Relaxed structures from a DFT study of interstitial H near the interface of HfO2 on In-terminated InP(001)

They can include metastable forms and reference structures, such as a clean host or a free molecule. Learned potentials proposed many of the starting structures, and made any amorphous part.

A periodic cell (H3Hf40In48O91P40, charge +1), relaxed in r2SCAN:
222
Lattice="11.8136 0 0 0 11.8136 0 -0.8021 0.7051 27.9106" pbc="T T T"
In 9.155 5.577 0.136
O 1.296 1.623 0.249
In 5.339 9.293 0.222
In 11.745 8.78 0.259
In 8.693 0.588 0.652
In 11.661 3.254 0.768
In 2.744 0.153 1.124
P 7.174 4.53 1.493
P 10.086 7.461 1.635
P 4.086 7.593 1.62
P 7.185 10.575 1.599
P 1.444 4.93 1.703
P 4.338 1.929 1.832
P 1.08 10.365 1.97
P 10.161 1.831 2.202
In 5.704 6.105 2.994
In 8.595 9.012 3.11
In 5.758 0.239 3.218
In 11.622 6.126 3.241
In 2.72 3.366 3.254
In 2.727 8.953 3.328
In 8.466 3.301 3.377
In 11.575 0.148 3.481
P 7.107 7.563 4.594
P 1.311 1.741 4.71
P 10.075 4.716 4.744
P 4.273 4.753 4.688
P 10.003 10.447 4.731
P 4.215 10.565 4.66
P 7.116 1.692 4.794
P 1.209 7.574 4.802
In 5.661 9.042 6.143
In 2.738 0.224 6.193
In 8.601 0.17 6.225
In 5.621 3.206 6.211
In 11.545 3.156 6.178
In 2.738 6.12 6.223
In 8.57 6.162 6.202
In 11.536 9.063 6.245
P 1.204 4.647 7.64
P 10.098 1.645 7.668
P 4.161 1.725 7.677
P 7.108 4.659 7.689
P 4.179 7.62 7.687
P 10.051 7.597 7.692
P 7.129 10.489 7.662
P 1.216 10.574 7.662
In 8.594 3.131 9.119
In 2.648 3.188 9.142
In 11.54 6.112 9.144
In 5.648 12.009 9.075
In 5.615 6.117 9.193
In 8.595 9.042 9.2
In 2.65 9.068 9.161
In 11.548 11.993 9.211
P 7.118 1.625 10.578
P 1.188 1.736 10.636
P 10.063 4.612 10.578
P 1.155 7.601 10.648
P 4.16 10.579 10.554
P 4.054 4.687 10.66
P 7.12 7.562 10.664
P 10.115 10.446 10.7
In 5.557 3.099 11.959
In 5.605 9.099 12.032
In 2.699 12.057 12.024
In -0.233 3.27 12.127
In 8.593 6.019 12.111
In 8.572 11.922 12.071
In 2.539 6.146 12.22
In -0.313 8.925 12.315
P 10.027 1.703 13.437
P 7.003 4.527 13.444
P 4.118 7.724 13.547
P 1.327 10.557 13.51
P 4.177 1.664 13.585
P 7.055 10.504 13.579
P 9.999 7.34 13.74
P 0.97 4.797 13.771
In 2.837 3.444 14.739
In 11.375 11.878 14.712
In 8.325 2.902 14.847
In 5.616 6.129 14.799
In 8.405 8.885 14.997
In 2.964 9.389 15.092
In 5.768 12.11 15.073
O 10.186 10.198 15.173
O 3.981 5.083 15.615
In 10.997 6.01 15.791
O 7.219 1.503 15.935
O 9.492 4.326 15.9
O 7.09 7.167 15.888
O 4.461 10.642 16.022
H 2.127 8.947 16.526
O -0.42 7.941 16.743
O 2.486 3.083 16.79
O -0.198 11.831 16.779
O 0.917 5.641 17.147
Hf 10.695 9.868 17.056
O 8.599 9.054 17.155
Hf 3.089 5.111 17.433
O 5.031 1.169 17.61
O 6.963 3.634 17.694
Hf 8.895 4.103 17.792
O 6.791 11.25 17.775
O 9.089 2.062 17.919
O 10.23 5.773 17.95
O 2.958 7.116 17.858
Hf 7.163 7.408 17.87
O -0.037 2.811 17.993
Hf 4.809 10.87 17.96
Hf 7.08 1.529 18.139
Hf 3.353 2.019 18.238
Hf 0.942 7.548 18.246
O 5.794 8.816 18.259
O 9.722 11.141 18.313
Hf 10.903 1.08 18.394
O 4.353 3.859 18.36
O 5.441 6.318 18.362
O 0.564 9.545 18.355
O 2.897 11.786 18.43
Hf 0.035 4.548 18.818
O 7.812 5.609 18.948
Hf 8.078 10.188 19.012
O 2.004 4.856 19.228
Hf 5.95 4.563 19.436
Hf 4.218 7.67 19.416
O 8.476 7.989 19.398
O 3.957 9.779 19.54
O 9.891 4.137 19.61
O 0.422 11.895 19.64
Hf 1.842 10.436 19.686
O 6.271 2.586 19.842
O -0.245 6.869 19.912
O 7.693 12.269 19.891
Hf 9.479 6.338 20.022
O 2.115 8.186 19.965
O 3.038 2.476 20.161
O 10.363 1.486 20.532
O 4.114 5.627 20.505
O 6.775 9.813 20.62
O 9.48 10.14 20.6
O 4.965 12.103 20.661
O 0.267 4.061 20.817
Hf 2.276 4.289 21.179
Hf 10.925 11.466 21.272
Hf 6.725 1.385 21.39
O 4.832 8.001 21.383
O 0.508 9.887 21.371
Hf 4.95 10.217 21.43
Hf 10.204 3.282 21.474
O 6.45 4.976 21.482
O 2.792 11.08 21.514
O 9.257 5.198 21.729
Hf 0.941 7.787 21.714
Hf 3.326 1.246 21.754
O 8.201 2.717 22.066
Hf 8.196 9.875 22.104
O 1.914 2.656 22.328
Hf 4.975 6.134 22.312
O 1.777 5.977 22.371
O 4.953 2.076 22.525
O 8.223 7.943 22.463
O 6.693 11.382 22.606
O 0.403 12.248 22.655
O 9.653 11.186 22.863
O -0.508 7.707 22.957
O 2.261 8.748 22.998
O 3.847 4.523 23.057
Hf 7.809 4.583 23.145
O 11.126 3.362 23.298
Hf 1.593 10.668 23.291
O 4.577 10.194 23.417
O 2.728 0.774 23.789
O 6.502 6.075 23.831
Hf 0.709 2.033 23.943
O 4.006 6.796 24.103
O 8.032 9.793 24.238
O 6.457 3.299 24.28
O 9.061 5.893 24.294
Hf 4.515 2.986 24.366
Hf 2.193 5.651 24.394
Hf 8.041 7.701 24.442
O -0.084 9.999 24.367
Hf 6.244 10.823 24.601
O 8.861 3.383 24.653
O 2.102 3.571 24.687
O 10.811 0.852 24.809
O 0.151 5.854 24.814
O 5.976 8.476 24.751
Hf 3.696 8.797 24.761
Hf 9.838 10.751 24.839
Hf -0.14 7.997 24.918
O 5.282 0.923 24.98
Hf 10.391 4.607 25.143
O 2.434 10.363 25.142
O 1.944 7.565 25.272
O 7.913 11.966 25.278
O 9.772 8.515 25.403
Hf 7.624 2.09 25.527
Hf 5.476 6.554 25.676
Hf 3.408 12.082 25.78
O -0.158 3.166 25.903
O 4.876 4.647 25.905
O 1.385 1.17 25.963
O 4.811 10.422 26.08
O 3.669 2.38 26.362
O 7.332 6.854 26.367
O 4.156 7.763 26.628
Hf -0.702 1.167 26.696
Hf 1.8 3.237 26.675
O 2.198 5.188 26.726
O 10.435 11.06 26.877
O 9.23 1.854 26.975
H 7.437 9.221 26.976
O 9.825 5.028 27.131
O 0.242 8.189 27.069
H 7.576 9.902 27.249
O 6.654 2.427 27.268
In 2.054 7.163 27.496
In 5.009 3.596 27.777
O 3.196 11.615 27.766

A periodic cell (H3Hf40In48O91P40, charge -1), relaxed in r2SCAN:
222
Lattice="11.8136 0 0 0 11.8136 0 -0.8021 0.7051 27.9106" pbc="T T T"
H 7.228 8.079 0.115
H 9.401 10.551 0.057
O 1.334 1.646 0.223
In 9.108 5.677 0.191
In 11.707 8.82 0.244
In 5.706 9.009 0.191
In 8.639 0.174 0.679
In 11.522 3.129 0.746
In 2.82 0.083 1.074
P 7.144 4.529 1.504
P 4.032 7.622 1.609
P 1.301 4.867 1.661
P 10.036 7.548 1.666
P 4.283 1.95 1.852
P 6.846 10.663 1.895
P 1.058 10.402 1.959
P 9.995 1.709 2.139
In 5.595 6.101 2.962
In 8.429 9.083 3.096
In 2.614 3.363 3.222
In 11.553 6.128 3.213
In 8.421 3.245 3.35
In 2.669 8.953 3.305
In 5.568 0.328 3.417
In 11.501 0.165 3.45
P 7.025 7.537 4.598
P 1.232 1.738 4.725
P 4.184 4.736 4.684
P 10.005 4.703 4.728
P 9.946 10.444 4.73
P 1.143 7.573 4.793
P 4.062 10.557 4.771
P 7.052 1.751 4.885
In 5.594 9.031 6.14
In 8.556 0.171 6.217
In 5.54 3.25 6.25
In 11.478 3.166 6.167
In 2.673 6.123 6.206
In 8.496 6.148 6.181
In 11.465 9.058 6.229
In 2.609 0.223 6.251
P 1.147 4.65 7.644
P 4.086 1.729 7.697
P 10.041 1.653 7.684
P 7.045 4.682 7.728
P 4.115 7.611 7.703
P 9.987 7.583 7.687
P 7.075 10.486 7.66
P 1.113 10.558 7.712
In 8.536 3.136 9.122
In 11.487 6.116 9.136
In 5.596 12.013 9.062
In 2.589 3.199 9.151
In 5.555 6.135 9.217
In 8.544 9.041 9.188
In 2.595 9.066 9.166
In 11.473 12.002 9.235
P 7.065 1.622 10.584
P 10.019 4.614 10.583
P 4.119 10.579 10.556
P 1.141 1.738 10.652
P 4.002 4.687 10.682
P 1.108 7.595 10.66
P 7.077 7.575 10.68
P 10.054 10.44 10.716
In 5.514 3.1 11.968
In 5.571 9.116 12.042
In 2.667 12.061 12.023
In -0.276 3.277 12.13
In 8.563 6.033 12.111
In 8.517 11.92 12.078
In 2.497 6.151 12.234
In -0.351 8.93 12.316
P 9.992 1.7 13.427
P 6.977 4.531 13.438
P 1.306 10.555 13.512
P 4.144 1.66 13.599
P 4.09 7.727 13.552
P 7.015 10.514 13.603
P 9.977 7.343 13.742
P 0.935 4.79 13.786
In 11.355 11.888 14.701
In 8.305 2.913 14.841
In 2.81 3.444 14.753
In 5.609 6.144 14.796
In 8.397 8.9 14.998
In 2.953 9.398 15.099
In 5.743 12.131 15.107
O 10.178 10.205 15.168
O 3.98 5.075 15.591
In 11.018 6.011 15.782
O 7.235 1.495 15.925
O 9.496 4.321 15.869
O 7.089 7.183 15.874
O 4.464 10.621 16.036
H 2.109 8.944 16.523
O -0.39 7.947 16.718
O 2.509 3.083 16.805
O -0.179 11.827 16.759
Hf 10.718 9.867 17.047
O 0.966 5.655 17.128
O 8.623 9.045 17.151
Hf 3.144 5.12 17.44
O 5.065 1.16 17.57
O 7.007 3.627 17.676
Hf 8.938 4.09 17.774
O 3.005 7.126 17.837
O 6.822 11.243 17.775
O 9.114 2.047 17.902
O -0.048 2.825 17.946
O 10.266 5.763 17.896
Hf 7.2 7.405 17.864
Hf 4.841 10.864 17.97
Hf 7.111 1.523 18.142
Hf 3.402 2.02 18.24
Hf 0.984 7.554 18.222
O 4.408 3.852 18.337
O 5.471 6.308 18.332
O 5.836 8.809 18.272
O 0.589 9.549 18.341
O 9.757 11.133 18.313
Hf 10.931 1.082 18.386
O 2.937 11.789 18.42
Hf 0.081 4.555 18.792
O 7.853 5.608 18.922
Hf 8.109 10.185 19.029
O 2.055 4.846 19.204
Hf 5.996 4.566 19.433
Hf 4.257 7.66 19.417
O 8.511 7.983 19.393
O 3.981 9.77 19.526
O 9.935 4.159 19.588
O 0.461 11.902 19.613
Hf 1.872 10.439 19.68
O 6.301 2.585 19.822
O -0.207 6.847 19.862
O 2.147 8.177 19.942
O 7.729 12.272 19.882
Hf 9.527 6.329 20.005
O 3.099 2.474 20.155
O 10.399 1.487 20.5
O 4.166 5.623 20.48
O 6.807 9.815 20.625
O 9.499 10.136 20.607
O 5.008 12.101 20.638
O 0.322 4.053 20.772
Hf 2.328 4.289 21.169
O 0.546 9.891 21.334
Hf 10.962 11.47 21.258
Hf 6.77 1.407 21.399
O 4.86 7.994 21.369
Hf 4.979 10.214 21.419
Hf 10.252 3.284 21.463
O 6.505 4.982 21.457
O 2.837 11.086 21.492
O 9.315 5.222 21.715
Hf 1.008 7.791 21.718
Hf 3.389 1.252 21.772
O 8.248 2.737 22.028
Hf 8.214 9.9 22.13
O 1.978 2.665 22.309
Hf 5.019 6.113 22.32
O 1.824 5.97 22.354
O 5.027 2.078 22.527
O 8.217 7.979 22.502
O 6.736 11.427 22.589
O 0.435 12.256 22.617
O 9.686 11.202 22.846
O -0.459 7.719 22.931
O 3.927 4.501 23.029
O 2.321 8.762 22.958
O -0.589 3.342 23.207
Hf 7.878 4.607 23.154
Hf 1.632 10.687 23.273
O 4.66 10.173 23.396
O 2.733 0.744 23.756
O 6.522 6.03 23.825
Hf 0.77 2.055 23.922
O 4.022 6.773 24.102
O 6.581 3.262 24.339
O 9.105 5.947 24.292
O 8.027 9.849 24.274
O -0.054 10.013 24.313
Hf 4.625 2.984 24.421
Hf 2.216 5.658 24.407
Hf 8.043 7.74 24.486
O 8.997 3.448 24.562
Hf 6.256 10.934 24.601
O 2.213 3.572 24.684
O 10.861 0.894 24.763
O 0.172 5.885 24.803
O 5.994 8.399 24.754
Hf 3.748 8.794 24.762
Hf 9.881 10.801 24.827
O 5.227 0.915 24.94
Hf -0.121 8.03 24.907
O 2.469 10.354 25.114
Hf 10.413 4.687 25.235
O 1.951 7.598 25.243
O 7.982 12.071 25.235
O 9.79 8.57 25.394
Hf 7.866 2.172 25.631
Hf 5.497 6.526 25.693
O -0.053 3.222 25.823
Hf 3.424 12.046 25.836
O 4.954 4.593 25.927
O 1.446 1.194 25.956
O 4.853 10.407 26.029
O 7.37 6.769 26.332
O 3.724 2.373 26.414
O 4.139 7.721 26.605
Hf -0.606 1.204 26.662
Hf 1.857 3.264 26.68
O 2.217 5.231 26.68
O 10.636 11.079 26.781
O 9.454 2.103 26.955
O 0.217 8.204 27.058
O 9.795 5.096 27.153
O 6.745 2.282 27.304
In 2.041 7.195 27.493
In 5.119 3.482 27.815
O 3.273 11.534 27.763

A periodic cell (H3Hf40In48O91P40, charge +1), relaxed in r2SCAN:
222
Lattice="11.8136 0 0 0 11.8136 0 -0.8021 0.7051 27.9106" pbc="T T T"
O 1.341 1.639 0.22
In 9.077 5.639 0.224
In 11.722 8.816 0.239
In 5.362 9.413 0.491
In 8.652 0.166 0.611
In 11.513 3.136 0.8
In 2.747 0.154 1.139
P 7.135 4.489 1.524
P 10.043 7.531 1.649
P 4.043 7.568 1.622
P 1.334 4.852 1.653
P 4.319 1.909 1.901
P 1.07 10.365 1.973
P 6.971 10.632 1.988
P 9.995 1.652 2.132
In 5.638 6.06 3.019
In 2.622 3.347 3.248
In 11.558 6.091 3.213
In 8.51 8.998 3.203
In 2.663 8.919 3.346
In 8.432 3.197 3.366
In 11.507 0.133 3.475
In 5.572 0.277 3.482
P 7.038 7.499 4.642
P 1.243 1.711 4.725
P 4.193 4.715 4.697
P 10.015 4.667 4.722
P 1.14 7.528 4.8
P 9.973 10.424 4.771
P 4.066 10.509 4.795
P 7.07 1.714 4.902
In 11.49 3.139 6.18
In 2.679 6.096 6.231
In 8.519 6.098 6.213
In 5.603 9.001 6.185
In 2.613 0.202 6.269
In 5.553 3.22 6.266
In 11.488 9.023 6.263
In 8.567 11.959 6.26
P 10.057 1.633 7.695
P 4.093 1.705 7.7
P 1.154 4.621 7.652
P 7.053 4.649 7.74
P 4.118 7.58 7.718
P 9.997 7.551 7.698
P 1.127 10.534 7.722
P 7.083 10.461 7.68
In 8.548 3.11 9.139
In 5.601 11.993 9.077
In 2.598 3.174 9.163
In 5.564 6.107 9.232
In 11.498 6.09 9.15
In 2.605 9.044 9.183
In 8.555 9.011 9.204
In 11.484 11.979 9.249
P 7.072 1.601 10.588
P 10.025 4.594 10.588
P 4.123 10.561 10.561
P 1.148 1.716 10.659
P 4.006 4.666 10.687
P 1.113 7.575 10.663
P 7.081 7.552 10.686
P 10.063 10.419 10.718
In 5.523 3.083 11.968
In 5.574 9.097 12.042
In 2.67 12.038 12.03
In -0.27 3.259 12.133
In 8.57 6.012 12.114
In 8.526 11.901 12.077
In 2.503 6.136 12.237
In -0.343 8.913 12.317
P 9.998 1.683 13.425
P 6.984 4.514 13.439
P 1.306 10.535 13.52
P 4.148 1.645 13.593
P 4.09 7.714 13.553
P 7.019 10.497 13.595
P 9.976 7.337 13.739
P 0.937 4.778 13.784
In 2.813 3.428 14.734
In 11.355 11.872 14.697
In 8.317 2.898 14.833
In 5.617 6.133 14.781
In 8.393 8.89 14.992
In 2.954 9.38 15.1
In 5.75 12.119 15.083
O 10.163 10.202 15.176
O 3.982 5.066 15.577
In 11.027 6.007 15.755
O 7.234 1.487 15.926
O 9.507 4.32 15.866
O 7.085 7.183 15.874
O 4.465 10.613 16.032
H 2.122 8.935 16.542
O -0.393 7.948 16.715
O 2.504 3.076 16.793
O -0.199 11.821 16.764
Hf 10.699 9.86 17.049
O 0.965 5.658 17.121
O 8.614 9.046 17.162
Hf 3.134 5.115 17.408
O 5.062 1.155 17.569
O 7.006 3.628 17.67
Hf 8.94 4.091 17.759
O 3.008 7.117 17.84
O 6.819 11.239 17.783
O 9.113 2.046 17.898
O -0.051 2.818 17.941
O 10.277 5.77 17.907
Hf 7.198 7.412 17.856
Hf 4.839 10.859 17.956
Hf 7.109 1.52 18.122
Hf 3.404 2.025 18.224
Hf 0.989 7.565 18.198
O 4.408 3.858 18.314
O 5.473 6.317 18.336
O 5.835 8.815 18.288
O 0.577 9.555 18.349
O 9.755 11.121 18.343
Hf 10.924 1.075 18.374
O 2.936 11.79 18.429
Hf 0.081 4.546 18.773
O 7.855 5.612 18.899
Hf 8.098 10.183 19.037
O 2.055 4.818 19.184
Hf 6 4.564 19.394
Hf 4.253 7.657 19.41
O 8.503 7.985 19.409
O 3.982 9.772 19.536
O 9.927 4.157 19.581
O 0.454 11.904 19.625
Hf 1.869 10.446 19.666
O 6.28 2.587 19.809
O -0.196 6.879 19.88
O 2.147 8.188 19.932
O 7.727 12.28 19.881
Hf 9.531 6.334 19.973
O 3.124 2.477 20.153
O 10.383 1.479 20.513
O 4.15 5.617 20.473
O 9.481 10.127 20.632
O 6.793 9.831 20.659
O 5.014 12.097 20.669
O 0.314 4.053 20.759
Hf 2.32 4.271 21.137
Hf 10.95 11.46 21.243
Hf 6.78 1.431 21.377
Hf 10.24 3.287 21.438
O 6.511 4.992 21.445
O 4.848 7.981 21.39
O 0.554 9.891 21.356
Hf 4.955 10.204 21.41
O 2.831 11.092 21.498
O 9.317 5.256 21.714
Hf 0.969 7.778 21.661
Hf 3.391 1.251 21.755
O 8.241 2.776 22.021
Hf 8.205 9.903 22.154
O 1.958 2.647 22.291
O 1.797 5.969 22.324
Hf 5.014 6.087 22.288
O 5.019 2.04 22.57
O 8.161 7.992 22.555
O 6.813 11.503 22.606
O 0.414 12.236 22.623
O -0.461 7.76 22.927
O 2.366 8.768 22.908
O 9.72 11.142 22.875
O 3.92 4.454 22.998
Hf 7.885 4.646 23.121
O -0.61 3.347 23.189
Hf 1.623 10.683 23.264
O 4.723 10.203 23.422
O 2.685 0.73 23.751
O 6.504 6.025 23.849
Hf 0.721 2.065 23.882
O 3.989 6.678 24.08
O 6.564 3.256 24.324
O 9.08 5.999 24.339
O 7.979 9.873 24.333
Hf 4.61 3.022 24.401
Hf 2.144 5.645 24.353
O -0.003 10.033 24.382
O 8.987 3.5 24.549
Hf 8.005 7.759 24.522
Hf 3.713 8.688 24.582
Hf 6.294 11.088 24.552
O 2.158 3.58 24.667
O 10.837 0.91 24.768
O 0.124 5.893 24.802
O 5.897 8.365 24.763
Hf 9.877 10.809 24.846
Hf -0.154 8.032 24.899
O 5.118 0.883 25.02
O 2.645 10.336 25.128
O 7.996 12.175 25.148
O 1.917 7.597 25.159
Hf 10.372 4.725 25.281
O 9.773 8.607 25.401
Hf 7.863 2.244 25.628
Hf 5.454 6.482 25.697
O -0.097 3.255 25.844
Hf 3.255 12.168 25.788
O 1.399 1.223 25.926
O 4.969 4.555 25.951
H 5.681 9.359 26.174
O 3.648 2.419 26.434
O 7.284 6.882 26.415
O 5.448 10.293 26.41
O 4.103 7.743 26.539
O 2.218 5.275 26.639
Hf -0.647 1.238 26.664
Hf 1.806 3.337 26.671
O 10.622 11.112 26.811
O 9.431 2.142 26.963
O 0.242 8.218 27.04
O 9.757 5.1 27.194
O 6.713 2.268 27.294
In 2.084 7.247 27.423
O 3.2 11.578 27.723
In 5.092 3.452 27.843
H 8.448 11.245 27.764

A periodic cell (H3Hf40In48O91P40, charge +1), relaxed in r2SCAN:
222
Lattice="11.8136 0 0 0 11.8136 0 -0.8021 0.7051 27.9106" pbc="T T T"
O 1.351 1.595 0.232
In 9.157 5.588 0.163
In 5.252 9.212 0.242
In 11.651 8.83 0.252
In 8.623 0.104 0.638
In 11.419 3.023 0.648
In 2.727 0.099 1.161
P 7.167 4.495 1.5
P 1.211 4.755 1.637
P 3.976 7.506 1.622
P 10.005 7.498 1.641
P 6.864 10.48 1.813
P 4.295 1.889 1.878
P 1.027 10.338 1.996
P 9.955 1.618 2.136
In 5.617 6.03 2.995
In 2.599 3.314 3.224
In 11.509 6.069 3.212
In 8.438 8.971 3.152
In 2.627 8.879 3.344
In 5.565 0.181 3.376
In 8.407 3.176 3.359
In 11.469 0.11 3.48
P 7.004 7.473 4.629
P 1.216 1.691 4.713
P 9.986 4.637 4.724
P 4.165 4.686 4.673
P 9.915 10.386 4.74
P 7.025 1.645 4.837
P 1.105 7.489 4.797
P 4.048 10.478 4.763
In 2.6 0.176 6.243
In 11.471 3.117 6.18
In 5.526 3.165 6.223
In 2.659 6.067 6.224
In 8.489 6.077 6.205
In 5.576 8.979 6.174
In 11.444 8.997 6.241
In 8.532 11.935 6.237
P 10.028 1.606 7.679
P 4.071 1.678 7.689
P 1.135 4.599 7.651
P 7.021 4.606 7.709
P 9.969 7.528 7.693
P 4.096 7.558 7.709
P 7.058 10.439 7.672
P 1.102 10.509 7.692
In 8.529 3.093 9.128
In 11.48 6.073 9.147
In 5.584 11.975 9.072
In 2.585 3.154 9.159
In 5.55 6.079 9.214
In 2.582 9.03 9.17
In 8.535 8.996 9.2
In 11.469 11.959 9.23
P 7.055 1.588 10.585
P 10.008 4.577 10.585
P 4.103 10.545 10.556
P 1.129 1.698 10.651
P 3.993 4.65 10.683
P 7.065 7.528 10.677
P 1.098 7.561 10.659
P 10.05 10.405 10.71
In 5.515 3.077 11.971
In 5.563 9.082 12.034
In 2.659 12.032 12.028
In -0.279 3.248 12.132
In 8.562 6.003 12.117
In 8.522 11.896 12.071
In 2.496 6.128 12.235
In -0.351 8.904 12.315
P 9.985 1.678 13.431
P 6.975 4.508 13.448
P 1.299 10.527 13.519
P 4.136 1.643 13.597
P 4.082 7.71 13.556
P 7.018 10.484 13.586
P 9.97 7.328 13.746
P 0.932 4.77 13.786
In 11.353 11.869 14.698
In 2.815 3.435 14.75
In 5.615 6.136 14.789
In 8.315 2.902 14.851
In 8.394 8.889 15.002
In 2.957 9.388 15.103
In 5.759 12.118 15.066
O 10.168 10.196 15.186
O 3.982 5.075 15.598
In 11.026 6.011 15.774
O 7.223 1.49 15.939
O 9.502 4.323 15.888
O 7.081 7.18 15.89
O 4.472 10.632 16.032
H 2.138 8.967 16.556
O -0.391 7.949 16.741
O 2.507 3.093 16.811
O -0.195 11.83 16.767
O 0.959 5.659 17.138
Hf 10.708 9.866 17.058
O 8.614 9.052 17.17
Hf 3.132 5.127 17.428
O 5.062 1.169 17.61
O 7.001 3.636 17.689
Hf 8.934 4.098 17.783
O 6.822 11.248 17.803
O 9.116 2.055 17.909
O 10.27 5.772 17.929
O 2.999 7.133 17.857
Hf 7.193 7.418 17.871
O -0.026 2.824 17.968
Hf 4.839 10.874 17.959
Hf 7.107 1.53 18.137
Hf 3.392 2.032 18.245
Hf 0.982 7.565 18.237
O 5.825 8.82 18.286
O 9.759 11.132 18.343
Hf 10.931 1.086 18.38
O 4.396 3.872 18.353
O 5.466 6.326 18.366
O 0.59 9.558 18.363
O 2.932 11.799 18.437
Hf 0.081 4.557 18.796
O 7.85 5.619 18.926
Hf 8.111 10.19 19.042
O 2.049 4.875 19.215
Hf 5.991 4.58 19.43
Hf 4.25 7.685 19.419
O 8.506 7.997 19.415
O 3.989 9.793 19.545
O 9.937 4.154 19.606
O 0.457 11.913 19.627
Hf 1.874 10.451 19.684
O 6.292 2.605 19.832
O -0.203 6.876 19.897
O 7.735 12.296 19.903
Hf 9.534 6.346 19.989
O 2.15 8.197 19.973
O 3.078 2.49 20.165
O 10.406 1.516 20.527
O 4.156 5.617 20.527
O 9.504 10.148 20.637
O 6.806 9.844 20.659
O 5.013 12.131 20.697
O 0.327 4.074 20.794
Hf 2.327 4.329 21.166
Hf 10.967 11.497 21.26
Hf 6.783 1.447 21.39
O 4.853 8.013 21.384
O 0.561 9.915 21.373
Hf 4.97 10.223 21.438
Hf 10.266 3.313 21.473
O 6.51 5.025 21.484
O 2.858 11.088 21.521
O 9.324 5.252 21.721
Hf 0.984 7.798 21.731
Hf 3.409 1.28 21.768
O 8.25 2.787 22.037
Hf 8.217 9.945 22.15
O 2.022 2.718 22.349
Hf 5.03 6.154 22.324
O 1.86 6 22.391
O 5.023 2.152 22.539
O 8.208 8.025 22.538
O 6.741 11.479 22.615
O 0.454 12.302 22.618
O 9.685 11.261 22.85
O -0.473 7.735 22.965
O 3.961 4.584 23.143
Hf 7.883 4.643 23.135
O 2.243 8.743 23.073
O -0.561 3.435 23.262
Hf 1.638 10.717 23.264
O 4.702 10.109 23.44
O 2.758 0.753 23.761
Hf 0.799 2.096 23.921
O 6.554 6.124 23.86
O 4.099 6.865 24.158
O 9.161 5.97 24.274
O 8.058 9.902 24.318
O -0.041 10.075 24.316
Hf 4.635 3.023 24.427
O 6.59 3.328 24.381
Hf 2.282 5.683 24.443
O 9.014 3.487 24.534
Hf 8.207 7.74 24.499
Hf 6.283 11.067 24.58
O 2.249 3.6 24.723
O 10.863 0.945 24.756
O 0.253 5.935 24.806
Hf 9.903 10.845 24.813
O 5.21 0.957 24.916
Hf -0.014 8.095 24.908
O 6.11 8.534 24.922
Hf 3.712 8.827 24.868
Hf 10.506 4.681 25.134
O 2.46 10.39 25.146
O 7.99 12.171 25.204
O 2.028 7.603 25.412
O 9.871 8.593 25.379
Hf 7.913 2.253 25.652
Hf 5.525 6.451 25.71
Hf 3.404 12.108 25.802
O 1.454 1.224 25.913
O -0.018 3.254 25.869
H 6.178 8.799 25.852
O 4.97 4.586 26.016
O 4.892 10.463 26.089
O 3.735 2.364 26.44
O 7.382 6.887 26.363
Hf -0.573 1.2 26.649
Hf 1.88 3.267 26.718
O 2.265 5.222 26.719
O 4.373 7.828 26.652
O 10.648 11.098 26.78
O 9.51 2.148 26.982
O 9.797 5.066 27.071
O 0.148 8.195 27.076
O 6.759 2.267 27.315
In 1.805 7.047 27.665
O 3.129 11.553 27.748
H 8.528 11.22 27.802
In 5.129 3.438 27.88
